DFT results

the gas-phase reaction Ti(OMe)4 + SiH4 → TiH(OMe)3 + SiH3(OMe) was studied in ωB97M-V//PBE0-D3(BJ) (remark: not checked against measurements), where its heat of reaction at 298 K (ΔH, negative if exothermic) equals 55.8 kJ/mol, its Gibbs free energy of reaction at 298 K and 1 bar equals 49 kJ/mol, its Gibbs free energy of reaction at 500 K and 1 bar equals 42 kJ/mol and its Gibbs free energy of reaction at 700 K and 1 bar equals 34 kJ/mol. Within r²SCAN, an O atom (bonded to 1 In, 1 Ga and 1 Zn; 1.70 Å from the defect) at interstitial H (charge +1; as a hydroxyl; nearest metals Ga at 2.5 Å, Zn at 2.5 Å, Zn at 2.7 Å, Ga at 2.7 Å and Ga at 2.8 Å) in amorphous InGaZnO$_{4}$ (remark: not checked against measurements; a learned potential made the glass; includes a lasting rearrangement of the glass; without the cell's charged background, about 0.2 eV higher per unit of positive charge; with the core hole its sign may differ) is found to have an initial-state chemical shift of the O 1s binding energy from its mean in the defect-free film of 0.10 eV and a defect-induced initial-state shift in the O 1s binding energy of the same atom of 0.40 eV. the C11b MoSi2(110) / 4 atomic planes of hcp Ru(0001) / C11b MoSi2(110) junction (bottom-to-top order, commensurate at 1:3:1 surface unit cells, ≤2.4% strain, close-packed directions aligned) was studied in r2SCAN + Landauer transport (remark: this method missed its lab check on sharp joins of pure metals; an idealized interface; sensitive to the cell, as the crystal has few channels), where its RA product equals 22.1 fΩ m², its mean probability of electron backscattering at the interface equals 71.8 % and its area-normalised Landauer conductance, G/A equals 0.03252 ×10¹⁵ S/m². the reaction Ti(N(CH3)2)3Cp(g) + 15/4 [AlH(CH3)2]2(g) → TiAl(s) + 13/2 Al(CH3)3(g) + 3 HCN(g) + 7/2 CH4(g) was studied in optB88-vdW//rev-vdW-DF2 (remark: this method missed its lab check, putting depositions too far uphill), where its electronic energy of reaction equals 5.06 eV, its reaction Gibbs energy at 200 °C with all gaseous species at partial pressures of 1 bar equals -1.91 eV, its reaction Gibbs energy at 300 °C with all gaseous species at partial pressures of 1 bar equals -3.30 eV and its reaction Gibbs energy at 400 °C with all gaseous species at partial pressures of 1 bar equals -4.67 eV. one S atom filling a single Si vacancy in the top atomic layer of the Si-terminated (111) facet of CoSi$_{2}$ was studied in RPBE on rescaled rev-vdW-DF2 geometries (remark: the same calculation in rev-vdW-DF2 missed its lab check on pure metals; the thin clean slab is slightly more stable with its upper planes slid), where its S-for-Si substitutional energy with μ(S) = E(H$_{2}$S, gas) − E(H$_{2}$, gas) and μ(Si) = E(solid Si) per atom equals -0.38 eV and its energy of segregation from the corresponding site 6.1 Å deep to this site (negative if favorable) equals -1.80 eV. Within RPBE//rev-vdW-DF2, the reaction AlHCl2* → AlHCl* + Cl* on Ir(111) (remark: a bond is so stretched that an adsorbate may be little more than its pieces) is found to have a transition-state energy relative to the adsorbed reactant of 0.38 eV. the gas-phase reaction HfI → Hf + I was studied in CCSD(T)//PBE0-D3(BJ) (remark: not checked against measurements; spin-orbit coupling is treated only roughly), where its bond dissociation enthalpy (BDE) at 298 K equals 313.0 kJ/mol. Within ωB97M-V//ωB97X-D3(BJ), gaseous AlEt2Cl (name: chlorodiethylaluminium) is found to have an Al-centred 3p character of the orbital holding the additional electron in the structurally relaxed anion of 47 %, an Al-centred 3s character of the orbital holding the additional electron in the structurally relaxed anion of 20 %, a C-centred 2p character of the orbital holding the additional electron in the structurally relaxed anion of 7 %, a H-centred 1s character of the orbital holding the additional electron in the structurally relaxed anion of 5 %, a Cl-centred 3p character of the orbital holding the additional electron in the structurally relaxed anion of 5 % and a weight of the relaxed anion's excess-electron orbital outside the span of the occupied free-atom shells of 12 %. Within rev-vdW-DF2, RuH(PF$_{2}$)$_{2}$(PF$_{3}$)$_{2}$(a) → RuH(PF$_{2}$)$_{2}$(PF$_{3}$)(a) + PF$_{3}$(a) on the ruthenium (0001) surface (remark: this method puts whole depositions too far uphill; a bond is so stretched that an adsorbate may be little more than its pieces) is found to have a Δ$_{r}$E for separately adsorbed species of -0.39 eV. Within ωB97M-V/SMD//B3LYP-D4 with no outer waters, the dication [Cu(OH)(H₂O)₅]²⁺ in water (octahedral, spin multiplicity 3) (remark: a ligand is largely a radical, so the oxidation state is only formal) is found to have an IAO partial charge of Cu of 1.48 e, an IAO charge per coordinated H2O (avg.) of 0.10 e, a net IAO charge on coordinated hydroxide of 0.03 e, a max q$_{IAO}$(H) of 0.444 e and a N$_{α}$ − N$_{β}$ on Cu of 0.80. Within RPBE//PBE0-D3(BJ), the gas-phase reaction SiH3CH2CHCH2 → CH3CHCH2 + SiH2 (remark: not checked against measurements) is found to have a ΔH$_{rxn}$ at 298 K of 202.9 kJ/mol. Within r2SCAN+rVV10, the reaction Si-O + HF → Si-F + H-O of one molecule with one Si-O bond in amorphous SiO$_{2}$ containing one OH for every six silicon atoms (simulated as Si$_{36}$O$_{75}$H$_{6}$) (for one representative 1.61 Å Si–O bond, attacked Si coordinated by 4 O, leaving O by 2 Si, Si–O–Si angle 156°) (remark: the glass is a bond-switching model) is found to have a ZPE(pre-reaction complex) − ZPE(free molecule) − ZPE(empty glass) of 0.08 eV. Within B2GP-PLYP-D3(BJ)//ωB97X-D3(BJ), the gas-phase dissociative ionization e⁻ + BCl(OtBu) → BCl⁺ + OtBu + 2 e⁻ (remark: not checked against measurements) is found to have a 0 K thermochemical threshold energy of 14.10 eV. An In atom (with a share of the trapped electrons; neighbours O at 2.18, 2.26, 2.26, 2.34 and 2.43 Å; nearest metal In at 2.80 Å; 2.59 Å from the defect) at interstitial H (charge -1; as a hydroxyl; nearest metals In at 2.6 Å, In at 2.6 Å, Zn at 2.7 Å, In at 2.7 Å and Zn at 2.7 Å) in non-crystalline In-Zn oxide of metal composition In:Zn = 1:1 was studied in r²SCAN (remark: not checked against measurements; a learned potential made the glass; the structure isn't a minimum in HSE06; it may ionize in a larger cell; metals trap two of the electrons, and in HSE06 such forms are almost never as stable as charge +1; includes a lasting rearrangement of the glass; without the cell's charged background, about 0.2 eV higher per unit of positive charge; with the core hole its sign may differ), where its initial-state chemical shift of the In 1s binding energy from its mean in the defect-free film equals 0.57 eV and its defect-induced initial-state shift in the In 1s binding energy of the same atom equals 0.06 eV. One Ar atom in CH$_{2}$-bridged OSG (SiCOH) with CH$_{2}$ at 25% of the bridging sites (modeled as Si$_{32}$C$_{16}$O$_{48}$H$_{32}$) was studied in r2SCAN on r2SCAN+rVV10 geometries (remark: not checked against measurements; the glass is a bond-switching model), where its 5-cell median of the bottleneck energy on the easiest permeation path through the glass, relative to the permeant in vacuum equals 0.85 eV and its migration barrier from the lowest-energy site to the highest saddle point on the most favorable path through the glass, median across 5 simulation cells equals 0.90 eV. Within r²SCAN, $\mathrm{Si_{i}}$ in zinc-blende GeSi (F$\bar{4}$3m, no. 216) (an ordered alloy, charge 0, C1 symmetry, local vibrational mode: the 4th highest of 4, mostly of atoms other than the defect's Si, in a phonon gap) is found to have a proportion of the vibrational mode's kinetic energy localised on one silicon atom 2.50 Å from the defect's silicon of 0.35, a fraction of the mode's kinetic energy on a Ge atom 2.55 Å from the defect's Si atom of 0.27, a fraction of the mode's kinetic energy on a nearby Ge atom (larger contribution of 2 such atoms) of 0.06, a mode kinetic energy fraction on the smaller contributor of 2 nearby Ge atoms of 0.06, a proportion of the vibrational mode's kinetic energy localised on one silicon atom 2.35 Å from the defect's silicon of 0.04 and a fraction of the mode's kinetic energy localized on the defect's Si atom of 0.02. an O vacancy near the interface of Al2O3 on 4H-SiC(0001) (2.2 Å into the amorphous Al2O3 from interface 2, the C face, (000-1), of 4H-SiC against Al2O3, at a site bonded to 3 Al) was studied in r²SCAN (remark: one site in one model; includes a wider rearrangement of the stack; not converged with the cell's size; a lower structure may be missing; the same calculation in HSE06 missed its lab check), where its U_eff (q = +1) equals 0.07 eV. the gas-phase dissociative electron attachment e⁻ + HfEtCl2 → HfEtCl + Cl⁻ was studied in B2GP-PLYP-D3(BJ)//ωB97X-D3(BJ) (remark: not checked against measurements; the spin-orbit correction may lower a closed shell slightly too much), where its 0 K thermochemical threshold energy equals 1.70 eV. In$_{2}$O$_{3}$ (Ia-3) at a substitutional Sn doping level of 1.9×10²¹/cm³ (6.25% of In positions) (ordered array of neutral impurities, 6 nearest-neighbor O, pure host's r2SCAN lattice, local symmetry -3, spin-orbit coupling neglected) was studied in TASK on r2SCAN geometries (remark: not checked against measurements; another form is close in energy, and other methods may prefer it), where its Fermi level position with respect to the conduction band edge (E$_{F}$ − E$_{c}$) equals 1.607 eV. wurtzite AlN with Er on 25% of the cation sites (stress-free, one quasi-random Al36Er12N48 cell, lowest unconstrained path found for polarization reversal in 48 formula units) was studied in HSE06 on r2SCAN+rVV10 geometries (remark: not checked against measurements), where its polarization switching barrier equals 58.9 meV per formula unit. non-defect Hf-O bond near the interface of a-InGa$_{3}$Zn$_{2}$O$_{8}$ covered by a-HfO$_{2}$ (1.6 Å into the amorphous HfO2 from interface 2, total charge 0, reaction: Hf-O + H2 → Hf-H + H-O) was studied in RPBE (remark: one path at one site in one model; not checked against measurements), where its E$_{IS}$ relative to neutral site + H$_{2}$(g) equals 1.14 eV, its ΔE$_{TS}$ vs. neutral site + H$_{2}$(g) equals 2.01 eV and its final-state energy relative to the isolated neutral site and gas-phase H$_{2}$ equals 1.72 eV. Rh (Fm-3m) (in shear on (111) along [1-10], other stresses relaxed) was studied in r²SCAN, where its frequency of the softest non-translational phonon mode in a small supercell under 12.2% shear strain (negative values denote imaginary modes) equals 1.28 THz. Within r²SCAN, N on O's site in amorphous In-Ga oxide (In:Ga = 3:1) (at an O site originally bonded to Ga at 2.01 Å, In at 2.07 Å, In at 2.08 Å, In at 2.28 Å) (remark: a learned potential made the glass; not checked against measurements, and a related check on crystals missed; the RPA puts such levels lower in energy; one site in one model) is found to have a (+/-) thermodynamic transition level below the conduction band edge of 0.43 eV. the gas-phase dissociative ionization e⁻ + GeI2 → GeI + I⁺ + 2 e⁻ was studied in CCSD(T)//ωB97X-D3(BJ) (remark: not checked against measurements), where its 0 K thermochemical threshold energy equals 12.85 eV. Within HSE06, a-InGaZnO (In:Ga:Zn = 1:4:1) with one O atom replaced by N (O site originally coordinated by two Zn (1.96, 1.98 Å), Ga (2.02 Å) and In (2.17 Å), E$_{F}$ at the CBM, referenced to ½N$_{2}$ and ½O$_{2}$) (remark: a learned potential made the glass; not checked against measurements, and a related check on crystals missed; one site in one model; includes a lasting rearrangement of the glass) is found to have a formation energy at charge +1 of 5.51 eV. Within r²SCAN, an interstitial Na atom in hydrogenated amorphous silicon containing 10 at.% hydrogen (E$_{F}$ = E$_{g}$/2 above the VBM) (remark: not checked against measurements; a learned potential made the glass) is found to have a preferred charge state of 1 e. Within scalar-relativistic MP2, a neutral Si atom interacting with a neutral V atom in vacuum (lowest state found, referenced to the free atoms) (remark: not checked against measurements) is found to have an energy relative to the separated atoms at R = 1.6 Å of 3.387 eV, an energy relative to the separated atoms at R = 1.8 Å of 0.412 eV and an energy relative to the separated atoms at R = 2 Å of -0.732 eV. Within r2SCAN+rVV10, (3-aminopropyl)triethoxysilane adsorbed on bare α-MoO3(010) (coverage 0.77 per nm², intact) (remark: not checked against measurements) is found to have an E$_{ad}$ (negative values indicate attraction to the surface) of -0.90 eV. Within transition-state theory on optB88-vdW//r2SCAN+rVV10, the reaction O-[C6H11]* + MoCl5 → O-MoCl4* + [C6H11]Cl at a full inhibitor layer of 3-hexyne (bound by hexyne + H* → C6H11*; 2.7 per nm²), less one molecule per cell, on amorphous TiO$_{2}$ with 4.1 OH/nm² (1.46 nm² periodic slab, gas held at 10 Pa) (remark: not checked against measurements; an unconfirmed saddle; one patch of a glass that a learned potential made; the separated products may be too high; with estimated vibrations) is found to have a log10 of the net rate per site in s⁻¹ at 250 °C, ignoring competing reactions of -2.5, a log10 of the net rate per site in s⁻¹ at 400 °C, ignoring competing reactions of -2.0 and a log10 of the net rate per site in s⁻¹ at 550 °C, ignoring competing reactions of -1.9. 4-layer MoSe$_{2}$ with mixed 3R/2H stacking (AbA BcB CbC AcA) (anion positions in capital letters, lowest atomic plane first) was studied in HSE06-D3(BJ) on r2SCAN+rVV10 geometries (remark: not checked against measurements), where its out-of-plane potential difference (top minus bottom, in vacuum) equals 0.0 mV and its 2D sheet polarization normal to the plane (positive toward the top) equals 0.000 pC/m. Within RPBE on r2SCAN geometries, $\mathrm{Ti_{i}}$ in tetragonal Mo$_{2}$N (I4$_{1}$/amd, no. 141) (remark: not checked against measurements; the host's order may not be its lowest; the perfect host can distort, which makes this less sure; the ideal crystal is unstable in this method; a lower, rearranged form of the interstitial may be missing) is found to have a Ti defect formation energy (reference: elemental bulk Ti) of 4.32 eV. an M-phase (P21/c) Hf$_{0.5}$Zr$_{0.5}$O$_{2}$ ($\bar{1}$01) film with 8 layers of metal ions and vacuum on both sides (clean surfaces, Hf and Zr occupying alternate lattice planes) was studied in r2SCAN+rVV10 (remark: this method missed its lab check), where its interlayer relaxation between cation layers 1 and 2 relative to the bulk (numbered from the surface, averaged over both faces) equals -12.4 %, its interlayer relaxation between cation layers 2 and 3 relative to the bulk (numbered from the surface, averaged over both faces) equals -5.7 %, its interlayer relaxation between cation layers 3 and 4 relative to the bulk (numbered from the surface, averaged over both faces) equals 1.6 % and its interlayer relaxation between cation layers 4 and 5 relative to the bulk (numbered from the surface, averaged over both faces) equals -3.5 %.